DFT results

crystal, space group, system, functional, lead vacancy energy E_vac with the random-phase approximation (RPA) correction [eV]
SrPbS2, No. 166, neutral lead monovacancy, r²SCAN+rVV10 with the RPA's correction, 3.73